DFT results

hafnium niobium oxide (HfNbO4) (space group C2/m), neutral Nb vacancy (VNb), Nb-rich
functional: r2SCAN
defect formation enthalpy ΔHf: 2.07 eV

SrNiTeO6 (space group P312)
functional: r2SCAN+U
bulk modulus B0: 112 GPa

Mg-Zr-Zn compound MgZr3Zn4 (space group I4/mmm), (100) face
functional: r2SCAN
remark: on (100), O next to Zr, H to Zn and Zr
r2SCAN dissociative adsorption energy of H2O (adjacent fragments): -2.26 eV

magnesium mercury telluride (MgHg2Te3) (space group Cc)
functional: HSE06
V/N: 34.8 Å^3/atom

Mg2Al2Po5 (space group P-3m1)
functional: r2SCAN+rVV10
V/N: 32.6 Å^3/atom

scandium indium telluride (Sc10In3Te3) (space group P-62m)
functional: r2SCAN
theoretical density: 5.27 g/cm³
formation energy with respect to competing phases: 35 meV atom⁻¹
cohesive energy: 4.14 eV per atom
density of states at the Fermi energy: 0.49 per eV per atom

Y-Pt-Zn compound Y2PtZn (space group P2_1/m), H interstitial defect (H_i)
functional: r2SCAN
single-atom hydrogen binding energy in the host: 0.45 eV
change in cell volume induced by one extra hydrogen atom: -0.4 Å^3
net cell magnetic moment change ΔM for one added H atom: 0.00 μB

gadolinium indium nitride (Gd3InN) (space group Pm-3m)
functional: r2SCAN+rVV10
E_form: -1.12 eV per atom

Ti2SiC (space group P63/mmc), (10-10) surface
functional: BEEF-vdW, on RPBE's structures
H adsorption energy (BEEF-vdW): 0.00 eV

Hf-Tc-Ga compound Hf2TcGa2 (space group P4/mbm)
functional: r2SCAN
V/N: 17.1 Å^3/atom

Ti8TaV15O56 (space group R3)
functional: r2SCAN
V/N: 15.7 Å^3/atom

Zn16Ti7GeO32 (space group C2)
functional: r2SCANh
E_form: -2.32 eV per atom

BaSi6ON8 (space group Imm2)
functional: DD-r2SCANH with spin-orbit coupling
smallest vertical gap relative to the band gap Eg, both from DD-r2SCANH: 0.10 eV

zirconium boride (ZrB12) (space group Fm-3m)
functional: PBEsol
E_form: -0.23 eV per atom

titanium germanide (TiGe) (space group P2_13), no spin
functional: r2SCAN
E_form: -0.46 eV per atom

PrMg2Ni8Pd (space group R-3m)
functional: r2SCAN
remark: 4f moments left out
magnetic moment per atom: 0.27 μ_B/atom

Cu2ZnGeTe3S (space group Cm), H interstitial defect (H_i)
functional: the study of a defect in HSE06 (with r2SCAN+rVV10's lattice and size correction)
HSE06 donor charge transition level below the conduction band minimum: 0.19 eV
HSE06 defect acceptor level above the VBM: 0.45 eV
deepest defect level from the nearest band edge (HSE06): 0.19 eV
HSE06 formation energy of H_i⁺ at the VBM (H2 gas reference): 1.48 eV

Zr-Pd-Al compound Zr6Pd7Al16 (space group Fm-3m)
functional: r2SCAN
theoretical density: 6.06 g/cm³
formation energy with respect to competing phases: -26 meV atom⁻¹
cohesive energy: 4.95 eV per atom
density of states at the Fermi energy: 0.26 per eV per atom

CaY2Se4 (space group P2/m)
functional: r2SCAN
E_form: -2.22 eV per atom

Ag16Mg7PoO32 (space group I-4)
functional: PBEsol
E_form: -0.77 eV per atom

Cu2Ga2Te3S (space group C2)
functional: HSE06
theoretical band gap: 1.46 eV

CsPaO3 (space group Pm-3m), (100) surface
functional: the study of adsorption in HSE06+D4 (starting from r2SCAN's structures)
energy of adsorption of CO from the D4-corrected HSE06 hybrid functional: -0.46 eV

CaYO(BO3) (space group Pnma)
functional: an estimate of Ce³⁺'s light (r2SCAN+U ΔSCF and a learned potential's force constants, scaled to measurement)
estimated Eem (Ce³⁺, 5d→4f): 2.56 eV

Ag2HgSnTe2Se2 (space group C2)
functional: r2SCAN+rVV10
V/N: 30.4 Å^3/atom

zirconium titanium nitride (Zr2TiN3) (space group Immm)
functional: r2SCAN
V/N: 11.3 Å^3/atom

Fe-Cu-Al compound FeCu2Al4 (space group I4/mmm)
functional: r2SCAN
E_form: -0.21 eV per atom

barium magnesium oxide (Ba3MgO4) (space group Pnma)
functional: r2SCAN+rVV10
theoretical density: 5.83 g/cm³
cohesive energy: 5.26 eV per atom

Ga3SiCN3 (space group Pmn21)
functional: HSE06
theoretical smallest valence-to-conduction band separation at the same k-point: 3.45 eV
theoretical band gap with SOC: 3.45 eV

Ba2Mg2(PO4)2(SeO3) (space group P2_1/c)
functional: HSE06
theoretical band gap: 6.34 eV

yttrium copper gallium oxide (YCu8Ga7O16) (space group C2/m)
functional: r2SCANh
E_form: -1.64 eV per atom

ZnInAlO4 (space group Cmcm)
functional: r2SCAN
theoretical density: 5.59 g/cm³
formation energy with respect to competing phases: 92 meV atom⁻¹
cohesive energy: 4.94 eV per atom

SiBr2Cl2 (space group C2/c), (111) face
functional: r2SCAN+rVV10
surface energy per unit area: 0.09 J m⁻²